Calculated properties

Compound; Space group; Theory; Result
YPd₂Pt₃; P6/mmm; DFT (r2SCAN); "principal EFG component Vzz at the Y site 7.78 ×10²¹ V/m²; Y quadrupolar asymmetry parameter ηQ 0.00; principal EFG component Vzz at the Pd site -5.53 ×10²¹ V/m²; Pd quadrupolar asymmetry parameter ηQ 0.00; magnitude of e²qQ/h at the Pd site 88.3 MHz; highest ν_NQR(Pd) 26.5 MHz"
TlFe₂AuI₈; C2/m; r2SCAN+U+rVV10; "principal EFG component Vzz at the Tl site -8.72 ×10²¹ V/m²; Tl quadrupolar asymmetry parameter ηQ 0.18; principal EFG component Vzz at the Fe site -1.21 ×10²¹ V/m²; Fe quadrupolar asymmetry parameter ηQ 0.67"
Y₃CuAl₃Ge₂; P6̄2m; DFT (r2SCAN); "principal EFG component Vzz at the Y site 2.04 ×10²¹ V/m²; Y quadrupolar asymmetry parameter ηQ 0.16; principal EFG component Vzz at the Cu site -1.51 ×10²¹ V/m²; Cu quadrupolar asymmetry parameter ηQ 0.00; magnitude of e²qQ/h at the Cu site 8.01 MHz; highest ν_NQR(Cu) 4.01 MHz"
Y₄Sb₃Te; Pmmm; r2SCAN+rVV10; "principal EFG component Vzz at the Te site -2.52 ×10²¹ V/m²; Te quadrupolar asymmetry parameter ηQ 0.55"
SrTiPt₂Zn; I4̄m2; DFT (r2SCAN); "principal EFG component Vzz at the Sr site 5.15 ×10²¹ V/m²; Sr quadrupolar asymmetry parameter ηQ 0.00; magnitude of e²qQ/h at the Sr site 38.0 MHz; highest ν_NQR(Sr) 6.33 MHz; principal EFG component Vzz at the Ti site 0.70 ×10²¹ V/m²; Ti quadrupolar asymmetry parameter ηQ 0.00"
Sc2HfFe; Pnma; DFT (r2SCAN); "principal EFG component Vzz at the Sc site -2.90 ×10²¹ V/m²; Sc quadrupolar asymmetry parameter ηQ 0.36; magnitude of e²qQ/h at the Sc site 15.4 MHz; highest ν_NQR(Sc) 3.26 MHz; principal EFG component Vzz at the Hf site -13.8 ×10²¹ V/m²; Hf quadrupolar asymmetry parameter ηQ 0.51"
BaPa₂Se₅; I4/mcm; r2SCAN+rVV10; "principal EFG component Vzz at the Ba site 0.12 ×10²¹ V/m²; Ba quadrupolar asymmetry parameter ηQ 0.00; magnitude of e²qQ/h at the Ba site 0.711 MHz; highest ν_NQR(Ba) 0.355 MHz"
Li₂RhSi₂; R3̄m; DFT (r2SCAN); "principal EFG component Vzz at the Li site -0.08 ×10²¹ V/m²; Li quadrupolar asymmetry parameter ηQ 0.00; magnitude of e²qQ/h at the Li site 0.079 MHz; highest ν_NQR(Li) 0.040 MHz; principal EFG component Vzz at the Rh site 2.30 ×10²¹ V/m²; Rh quadrupolar asymmetry parameter ηQ 0.00"
Cs2RbMn3Cl9; R-3m; r2SCAN+U+rVV10; "principal EFG component Vzz at the Cs site 2.30 ×10²¹ V/m²; Cs quadrupolar asymmetry parameter ηQ 0.00; magnitude of e²qQ/h at the Cs site 0.190 MHz; highest ν_NQR(Cs) 0.041 MHz; principal EFG component Vzz at the Rb site 0.58 ×10²¹ V/m²; Rb quadrupolar asymmetry parameter ηQ 0.00"
MnPt5; Cmmm; DFT (r2SCAN); "principal EFG component Vzz at the Mn site 1.02 ×10²¹ V/m²; Mn quadrupolar asymmetry parameter ηQ 0.06; magnitude of e²qQ/h at the Mn site 8.16 MHz; highest ν_NQR(Mn) 2.45 MHz"
Fr₄TiSe₄; I4̄2m; r2SCAN+rVV10; "principal EFG component Vzz at the Fr site 11.9 ×10²¹ V/m²; Fr quadrupolar asymmetry parameter ηQ 0.57; principal EFG component Vzz at the Ti site -0.155 ×10²¹ V/m²; Ti quadrupolar asymmetry parameter ηQ 0.00; magnitude of e²qQ/h at the Ti site 0.924 MHz; highest ν_NQR(Ti) 0.198 MHz"
ScPd₆Ag; P4/mmm; DFT (r2SCAN); "principal EFG component Vzz at the Sc site -0.43 ×10²¹ V/m²; Sc quadrupolar asymmetry parameter ηQ 0.00; magnitude of e²qQ/h at the Sc site 2.27 MHz; highest ν_NQR(Sc) 0.487 MHz; principal EFG component Vzz at the Ag site 0.37 ×10²¹ V/m²; Ag quadrupolar asymmetry parameter ηQ 0.00"
ScAlCO; R-3m; DFT (r2SCAN); "principal EFG component Vzz at the O site 1.07 ×10²¹ V/m²; O quadrupolar asymmetry parameter ηQ 0.00; magnitude of e²qQ/h at the O site 0.662 MHz; highest ν_NQR(O) 0.199 MHz"
HfTi₆Mn₂; C2/m; DFT (r2SCAN); "principal EFG component Vzz at the Hf site -13.6 ×10²¹ V/m²; Hf quadrupolar asymmetry parameter ηQ 0.32; magnitude of e²qQ/h at the Hf site 1110 MHz; highest ν_NQR(Hf) 235 MHz; principal EFG component Vzz at the Mn site 2.13 ×10²¹ V/m²; Mn quadrupolar asymmetry parameter ηQ 0.28"
Ca₂Ru₂Ga₂C; C2/m; DFT (r2SCAN); "principal EFG component Vzz at the Ca site -0.68 ×10²¹ V/m²; Ca quadrupolar asymmetry parameter ηQ 0.30; magnitude of e²qQ/h at the Ca site 0.667 MHz; highest ν_NQR(Ca) 0.142 MHz; principal EFG component Vzz at the Ru site 5.94 ×10²¹ V/m²; Ru quadrupolar asymmetry parameter ηQ 0.63"
FeCo₂Pt; I4̄m2; DFT (r2SCAN); "principal EFG component Vzz at the Fe site -0.75 ×10²¹ V/m²; Fe quadrupolar asymmetry parameter ηQ 0.00"
PbZrV₂O₈; P3̄m1; DFT (r2SCAN); "principal EFG component Vzz at the V site -0.59 ×10²¹ V/m²; V quadrupolar asymmetry parameter ηQ 0.00; magnitude of e²qQ/h at the V site 0.743 MHz; highest ν_NQR(V) 0.159 MHz"
Sr₂AgRhO₅; Cmcm; DFT (r2SCAN); "principal EFG component Vzz at the Ag site -1.98 ×10²¹ V/m²; Ag quadrupolar asymmetry parameter ηQ 0.44; principal EFG component Vzz at the Sr site -8.02 ×10²¹ V/m²; Sr quadrupolar asymmetry parameter ηQ 0.29; magnitude of e²qQ/h at the Sr site 59.2 MHz; highest ν_NQR(Sr) 9.79 MHz"
Ca2Mn3O8; C2/m; r2SCAN+U; "principal EFG component Vzz at the Ca site -3.80 ×10²¹ V/m²; Ca quadrupolar asymmetry parameter ηQ 0.09; magnitude of e²qQ/h at the Ca site 3.75 MHz; highest ν_NQR(Ca) 0.803 MHz"
C₁₉H₃₁ClN₂O; P1; r2SCAN+rVV10; "principal EFG component Vzz at the O site -15.0 ×10²¹ V/m²; O quadrupolar asymmetry parameter ηQ 0.23; magnitude of e²qQ/h at the O site 9.29 MHz; highest ν_NQR(O) 2.76 MHz; principal EFG component Vzz at the Cl site 2.26 ×10²¹ V/m²; Cl quadrupolar asymmetry parameter ηQ 0.98"
Ba4PoO6; R-3c; DFT (r2SCAN); "principal EFG component Vzz at the Po site -6.55 ×10²¹ V/m²; Po quadrupolar asymmetry parameter ηQ 0.00; principal EFG component Vzz at the O site 4.86 ×10²¹ V/m²; O quadrupolar asymmetry parameter ηQ 0.37; magnitude of e²qQ/h at the O site 3.01 MHz; highest ν_NQR(O) 0.881 MHz"
AcNbVO6; C2; r2SCAN+U; "principal EFG component Vzz at the V site 5.31 ×10²¹ V/m²; V quadrupolar asymmetry parameter ηQ 0.04; magnitude of e²qQ/h at the V site 6.68 MHz; highest ν_NQR(V) 1.43 MHz"
barite-type BaBeF₄; -; DFT (r2SCAN); "principal EFG component Vzz at the Ba site 8.18 ×10²¹ V/m²; Ba quadrupolar asymmetry parameter ηQ 0.36; magnitude of e²qQ/h at the Ba site 46.7 MHz; highest ν_NQR(Ba) 23.8 MHz; principal EFG component Vzz at the Be site -0.126 ×10²¹ V/m²; Be quadrupolar asymmetry parameter ηQ 0.45"
RbTaSi₃O₉; P6̄c2; DFT (r2SCAN); "principal EFG component Vzz at the Rb site 4.82 ×10²¹ V/m²; Rb quadrupolar asymmetry parameter ηQ 0.00; magnitude of e²qQ/h at the Rb site 15.5 MHz; highest ν_NQR(Rb) 7.77 MHz; principal EFG component Vzz at the Ta site -7.20 ×10²¹ V/m²; Ta quadrupolar asymmetry parameter ηQ 0.00"